DFT results

- 1 ML H(fcc)/Co(0001), reaction MoO2Cl2 → MoOCl2* + O*, simulation cell cross-section 0.84 nm²: optB88-vdW//r²SCAN+rVV10 (remark: not checked against measurements) ΔE_rxn (separated reactants → adsorbed products) 2.12 eV
- Si(100)-2×1:H, with a single H on every dimer atom, reaction Ru(acac)2(CO)2 → RuC12H14O6* (in which the surface's Si-Si bond parts; Ru(acac)2(CO)2 = bis(acetylacetonato)dicarbonylruthenium), simulation cell cross-section 2.36 nm²: rev-vdW-DF2//r²SCAN+rVV10 (remark: not checked against measurements) ΔE_rxn (separated reactants → adsorbed products) -0.14 eV
- monoclinic HfO2(-111) hydroxylated to 2.3 OH/nm² at terminal sites and 2.3 OH/nm² at bridging sites, reaction O-H* + MoOCl4 → O-MoOCl3* + HCl, simulation cell cross-section 1.31 nm²: optB88-vdW//r²SCAN+rVV10 (remark: not checked against measurements) ΔE_r for non-interacting reactants going to non-interacting products -0.94 eV
- (2×1)-reconstructed Si0.5Ge0.5(100) with each dimer atom capped by one H, reaction Si-H* + SiH3Cl → Si-SiH3* + HCl, simulation cell cross-section 1.22 nm²: r²SCAN+rVV10 (remark: not checked against measurements; one random arrangement of the alloy) ΔE_rxn (separated reactants → adsorbed products) 0.49 eV, ΔE_r for non-interacting reactants going to non-interacting products 0.62 eV, energy of desorption of the volatile product 0.13 eV
- bare (111) face of copper, reaction [C6H6N]* + Si2Cl6 → Cl* + [C6H6N]Si(SiCl3)Cl2 at a full inhibitor layer of aniline (bound by aniline → C6H6N* + ½ H2; 5.4 per nm²), simulation cell cross-section 1.48 nm²: rev-vdW-DF2//r²SCAN+rVV10 (remark: not checked against measurements; a surface atom is drawn up, over an unknown barrier) ΔE_rxn (separated reactants → adsorbed products) -0.28 eV, ΔE_r for non-interacting reactants going to non-interacting products 0.53 eV
- amorphous Al2O3 with 7.2 OH per nm², reaction O-H* + SiMe3(NMe2) → O-SiMe3* + HNMe2 (SiMe3(NMe2) = (dimethylamino)trimethylsilane), 1.11 nm² cell: rev-vdW-DF2//r²SCAN+rVV10 (remark: not checked against measurements; one patch of a glass that a learned potential made; the slab has a lower form) ΔE_rxn (separated reactants → adsorbed products) -1.77 eV, energy of desorption of the volatile product 0.82 eV
- bare (0001) face of ruthenium, reaction Ru(tmm)(CO)3 → Ru(tmm)(CO)2* + CO* (Ru(tmm)(CO)3 = tricarbonyl(trimethylenemethane)ruthenium) at a full inhibitor layer of diethyl sulfide (bound by Et2S → C2H5S* + C2H5*; 2.5 per nm²), simulation cell cross-section 1.57 nm²: rev-vdW-DF2//r²SCAN+rVV10 (remark: not checked against measurements; the inhibitors move aside, over an unknown barrier) ΔE_rxn (separated reactants → adsorbed products) -1.46 eV
- bare NiSi(010), in the setting Pnma, whose b is the shortest axis, reaction [C6H5N]H* + Hf(NMe2)4 → [C6H5N]Hf(NMe2)3* + HNMe2 (Hf(NMe2)4 = tetrakis(dimethylamido)hafnium) at a full inhibitor layer of aniline (bound by aniline → C6H6N* + H*; 2.7 per nm²), 1.13 nm² cell: rev-vdW-DF2//r²SCAN+rVV10 (remark: not checked against measurements; other bonds change too; the slab has a lower form) ΔE_rxn (separated reactants → adsorbed products) -0.45 eV, ΔE_r for non-interacting reactants going to non-interacting products 0.29 eV